Simulation summary

HSE06 on r2SCAN geometries predicts that an In atom (bonded to 6 O; 2.59 Å from the defect) at an O vacancy holding two H (charge +2; as one H on metal and a hydroxyl; the missing O was bonded to 2 Ga and 2 Zn; nearest metals Ga at 1.8 Å, Ga at 1.9 Å, Zn at 2.6 Å, Zn at 3.4 Å and Zn at 3.6 Å) in low-density a-InGaZnO4 model with ρ = 5.24 g·cm⁻³ (remark: such values missed their lab check, which had only other elements; a learned potential made the glass; includes a lasting rearrangement of the glass; the sign means little, as η is near 1) has a ¹¹⁵In quadrupole coupling C_Q (eQV_zz/h) of 145 MHz.
r²SCAN gives an In atom (bonded to 5 O; 2.97 Å from the defect) at interstitial H (charge -1; as H on metal; nearest metals Zn at 1.6 Å, Zn at 1.7 Å, In at 3.0 Å, Zn at 3.3 Å and In at 3.4 Å) in amorphous indium zinc oxide with an atomic In:Zn ratio of 2:1 (remark: such values missed their lab check, which had only other elements; a learned potential made the glass; usually not the lowest form at this charge) a ¹¹⁵In quadrupole coupling C_Q (eQV_zz/h) of -234 MHz and a quadrupole asymmetry parameter η of 0.10.
LAK on r2SCAN geometries gives an In atom (neighbours O at 2.03, 2.08, 2.20 and 2.36 Å; H at 1.86 Å; nearest metal In at 3.09 Å; 1.86 Å from the defect) at an O vacancy holding two H (charge +2; as one H on metal and a hydroxyl; the missing O was bonded to 2 In and 2 Zn; nearest metals In at 2.0 Å, Zn at 2.2 Å, In at 2.4 Å, Zn at 2.7 Å and Zn at 3.1 Å) in amorphous InGaZnO_x (In/Ga/Zn molar ratio 3/1/1) (remark: such values missed their lab check, which had only other elements; a learned potential made the glass) a ¹¹⁵In quadrupole coupling C_Q (eQV_zz/h) of 315 MHz and a quadrupole asymmetry parameter η of 0.83.
HSE06 on r2SCAN geometries gives an In atom (bonded to 6 O; 3.98 Å from the defect) at an O vacancy (charge 0; the missing O was bonded to 1 In, 1 Ga and 2 Zn; nearest metals Zn at 1.5 Å, Ga at 1.7 Å, In at 1.9 Å, Zn at 2.6 Å and Zn at 3.6 Å) in amorphous InGaZnO_x (In/Ga/Zn molar ratio 2/1/2) (remark: such values missed their lab check, which had only other elements; a learned potential made the glass) a ¹¹⁵In quadrupole coupling C_Q (eQV_zz/h) of 284 MHz.
LAK on r2SCAN geometries predicts that an In atom (bonded to 6 O; 3.71 Å from the defect) at interstitial H (charge -1; as a hydroxyl; nearest metals Ga at 2.4 Å, In at 2.5 Å, In at 2.8 Å, Ga at 2.9 Å and Ga at 3.0 Å) in amorphous In-Ga oxide (In:Ga = 1:2) (remark: such values missed their lab check, which had only other elements; a learned potential made the glass; it may ionize in a larger cell; metals trap two of the electrons, and in HSE06 such forms are almost never as stable as charge +1) has a ¹¹⁵In quadrupole coupling C_Q (eQV_zz/h) of 164 MHz.
r²SCAN gives an In atom (bonded to 5 O; 3.41 Å from the defect) at an O vacancy (charge 0; the missing O was bonded to 4 In; nearest metals In at 1.9 Å, In at 2.1 Å, In at 2.3 Å, In at 2.3 Å and In at 3.4 Å) in amorphous In-Ga-Zn oxide (In:Ga:Zn = 10:1:1) (remark: such values missed their lab check, which had only other elements; a learned potential made the glass; the sign means little, as η is near 1) a ¹¹⁵In quadrupole coupling C_Q (eQV_zz/h) of 168 MHz and a quadrupole asymmetry parameter η of 0.96.
LAK on r2SCAN geometries predicts that an In atom (bonded to 5 O; 2.96 Å from the defect) at an O vacancy holding one H (charge -1; as H on metal; the missing O was bonded to 2 Ga and 1 Zn; nearest metals In at 1.8 Å, Zn at 2.1 Å, Ga at 2.7 Å, In at 3.0 Å and Ga at 3.1 Å) in amorphous InGaZnO_x (In/Ga/Zn molar ratio 1/1/2) (remark: such values missed their lab check, which had only other elements; a learned potential made the glass; it may ionize in a larger cell; metals trap two of the electrons, and in HSE06 such forms are almost never as stable as charge +1; the sign means little, as η is near 1) has a ¹¹⁵In quadrupole coupling C_Q (eQV_zz/h) of -234 MHz.
HSE06 on r2SCAN geometries gives an In atom (bonded to 5 O; 3.59 Å from the defect) at interstitial H (charge +1; as a hydroxyl; nearest metals In at 2.5 Å, In at 2.6 Å, In at 2.9 Å, In at 3.2 Å and Zn at 3.2 Å) in amorphous indium zinc oxide with an atomic In:Zn ratio of 1:1 (remark: such values missed their lab check, which had only other elements; a learned potential made the glass; includes a lasting rearrangement of the glass) a ¹¹⁵In quadrupole coupling C_Q (eQV_zz/h) of -218 MHz.
LAK on r2SCAN geometries gives an In atom (bonded to 5 O; 3.91 Å from the defect) at interstitial H (charge -1; as a hydroxyl; nearest metals Zn at 2.1 Å, Zn at 2.3 Å, Ga at 2.3 Å, In at 2.7 Å and In at 3.0 Å) in amorphous InGaZnO_x (In/Ga/Zn molar ratio 2/1/1) (remark: such values missed their lab check, which had only other elements; a learned potential made the glass; it may ionize in a larger cell; metals trap two of the electrons, and in HSE06 such forms are almost never as stable as charge +1) a ¹¹⁵In quadrupole coupling C_Q (eQV_zz/h) of 218 MHz.
LAK on r2SCAN geometries predicts that an In atom (bonded to 5 O; 3.11 Å from the defect) at interstitial H (charge -1; as H on metal; nearest metals In at 1.8 Å, In at 2.6 Å, In at 2.7 Å, In at 3.0 Å and In at 3.1 Å) in amorphous indium zinc oxide with an atomic In:Zn ratio of 5:1 (remark: such values missed their lab check, which had only other elements; a learned potential made the glass; usually not the lowest form at this charge) has a ¹¹⁵In quadrupole coupling C_Q (eQV_zz/h) of -267 MHz.
LAK on r2SCAN geometries predicts that an In atom (bonded to 5 O; 3.71 Å from the defect) at an O vacancy (charge 0; the missing O was bonded to 2 In and 1 Ga; nearest metals In at 1.7 Å, In at 1.8 Å, Ga at 2.4 Å, In at 3.0 Å and Ga at 3.4 Å) in amorphous In-Ga-Zn oxide (In:Ga:Zn = 3:2:1) (remark: such values missed their lab check, which had only other elements; a learned potential made the glass) has a ¹¹⁵In quadrupole coupling C_Q (eQV_zz/h) of -278 MHz.
HSE06 on r2SCAN geometries gives an In atom (with a share of the trapped electrons; neighbours O at 2.12, 2.18, 2.34 and 2.49 Å; nearest metal In at 2.79 Å; 3.41 Å from the defect) at interstitial H (charge -1; as a hydroxyl; nearest metals Ga at 2.4 Å, In at 2.4 Å, Ga at 2.4 Å, In at 2.7 Å and Ga at 2.7 Å) in amorphous indium gallium oxide with an atomic In:Ga ratio of 2:1 (remark: such values missed their lab check, which had only other elements; a learned potential made the glass; the structure isn't a minimum in HSE06; metals trap two of the electrons, and in HSE06 such forms are almost never as stable as charge +1) a ¹¹⁵In quadrupole coupling C_Q (eQV_zz/h) of -485 MHz and a quadrupole asymmetry parameter η of 0.09.
r²SCAN predicts that an In atom (bonded to 6 O at 2.08 to 2.40 Å) (the lower in coupling of 2 such) in amorphous In-Ga-Zn oxide (In:Ga:Zn = 4:2:3) (defect-free, quenched sample 2) (remark: such values missed their lab check, which had only other elements; a learned potential made the glass) has a ¹¹⁵In quadrupole coupling C_Q (eQV_zz/h) of -251 MHz and a quadrupole asymmetry parameter η of 0.27.
HSE06 on r2SCAN geometries gives an In atom (bonded to 5 O; 2.05 Å from the defect) at an O vacancy (charge 0; the missing O was bonded to 4 In; nearest metals In at 1.9 Å, In at 2.1 Å, In at 2.3 Å, In at 3.0 Å and Ga at 3.2 Å) in amorphous indium gallium oxide with an atomic In:Ga ratio of 3:1 (remark: such values missed their lab check, which had only other elements; a learned potential made the glass; it may ionize in a larger cell) a ¹¹⁵In quadrupole coupling C_Q (eQV_zz/h) of 111 MHz.
LAK on r2SCAN geometries gives an In atom (bonded to 5 O at 2.04 to 2.29 Å) in amorphous InGaZnO_x (In/Ga/Zn molar ratio 3/1/2) (defect-free, quenched sample 2) (remark: such values missed their lab check, which had only other elements; a learned potential made the glass) a ¹¹⁵In quadrupole coupling C_Q (eQV_zz/h) of 210 MHz.
HSE06 on r2SCAN geometries gives an In atom (bonded to 5 O; to 6 O without the defect; 2.55 Å from the defect) at an O vacancy holding one H (charge -1; as H on metal; the missing O was bonded to 3 In and 1 Ga; nearest metals Ga at 2.3 Å, In at 2.3 Å, In at 2.4 Å, In at 2.5 Å and Zn at 3.1 Å) in amorphous InGaZnO_x (In/Ga/Zn molar ratio 1/2/1) (remark: such values missed their lab check, which had only other elements; a learned potential made the glass; it may ionize in a larger cell; metals trap two of the electrons, and in HSE06 such forms are almost never as stable as charge +1; includes a lasting rearrangement of the glass) a ¹¹⁵In quadrupole coupling C_Q (eQV_zz/h) of 171 MHz.
r²SCAN predicts that an In atom (bonded to 5 O; 3.70 Å from the defect) at an O vacancy (charge +2; the missing O was bonded to 3 In; nearest metals In at 2.1 Å, In at 2.4 Å, In at 2.5 Å, Ga at 3.1 Å and Zn at 3.5 Å) in amorphous InGaZnO_x (In/Ga/Zn molar ratio 5/1/3) (remark: such values missed their lab check, which had only other elements; a learned potential made the glass) has a ¹¹⁵In quadrupole coupling C_Q (eQV_zz/h) of 85 MHz and a quadrupole asymmetry parameter η of 0.88.
HSE06 on r2SCAN geometries gives an In atom (bonded to 6 O; 3.72 Å from the defect) at an O vacancy (charge +2; the missing O was bonded to 3 In and 1 Zn; nearest metals Zn at 2.1 Å, In at 2.4 Å, In at 2.7 Å, In at 2.8 Å and Ga at 3.2 Å) in amorphous InGaZnO_x (In/Ga/Zn molar ratio 4/1/1) (remark: such values missed their lab check, which had only other elements; a learned potential made the glass; includes a lasting rearrangement of the glass) a ¹¹⁵In quadrupole coupling C_Q (eQV_zz/h) of 202 MHz.
HSE06 on r2SCAN geometries predicts that an In atom (bonded to 5 O at 2.06 to 2.54 Å) in amorphous indium zinc oxide with an atomic In:Zn ratio of 1:5 (defect-free, quenched sample 2) (remark: such values missed their lab check, which had only other elements; a learned potential made the glass) has a ¹¹⁵In quadrupole coupling C_Q (eQV_zz/h) of 121 MHz.
LAK on r2SCAN geometries predicts that an In atom (bonded to 4 O at 2.05 to 2.14 Å) in amorphous In-Ga-Zn oxide (In:Ga:Zn = 2:3:1) (defect-free, quenched sample 1) (remark: such values missed their lab check, which had only other elements; a learned potential made the glass; the sign means little, as η is near 1) has a ¹¹⁵In quadrupole coupling C_Q (eQV_zz/h) of -189 MHz.
HSE06 on r2SCAN geometries gives an In atom (with a share of the trapped electrons; neighbours O at 2.06, 2.20, 2.32, 2.38 and 2.46 Å; nearest metal In at 2.96 Å; 2.99 Å from the defect) at interstitial H (charge -1; as a hydroxyl; nearest metals In at 2.4 Å, In at 2.5 Å, Ga at 2.8 Å, In at 2.9 Å and In at 3.0 Å) in amorphous indium gallium oxide with an atomic In:Ga ratio of 1:1 (remark: such values missed their lab check, which had only other elements; a learned potential made the glass; it may ionize in a larger cell; metals trap two of the electrons, and in HSE06 such forms are almost never as stable as charge +1; includes a lasting rearrangement of the glass) a ¹¹⁵In quadrupole coupling C_Q (eQV_zz/h) of -367 MHz and a quadrupole asymmetry parameter η of 0.57.
LAK on r2SCAN geometries gives an In atom (bonded to 5 O at 2.06 to 2.23 Å) in amorphous InGaZnO_x (In/Ga/Zn molar ratio 1/3/2) (defect-free, quenched sample 3) (remark: such values missed their lab check, which had only other elements; a learned potential made the glass; the sign means little, as η is near 1) a ¹¹⁵In quadrupole coupling C_Q (eQV_zz/h) of -256 MHz.
HSE06 on r2SCAN geometries gives an In atom (bonded to 5 O; 2.24 Å from the defect) at interstitial H (charge -1; as a hydroxyl; nearest metals In at 2.2 Å, In at 2.4 Å, In at 2.5 Å, In at 3.0 Å and In at 3.4 Å) in non-crystalline In2O3 (remark: such values missed their lab check, which had only other elements; a learned potential made the glass; it may ionize in a larger cell; metals trap two of the electrons, and in HSE06 such forms are almost never as stable as charge +1) a ¹¹⁵In quadrupole coupling C_Q (eQV_zz/h) of 330 MHz.
r²SCAN predicts that an In atom (bonded to 5 O at 2.06 to 2.33 Å) in amorphous indium zinc oxide with an atomic In:Zn ratio of 1:2 (defect-free, quenched sample 1) (remark: such values missed their lab check, which had only other elements; a learned potential made the glass) has a ¹¹⁵In quadrupole coupling C_Q (eQV_zz/h) of -221 MHz and a quadrupole asymmetry parameter η of 0.37.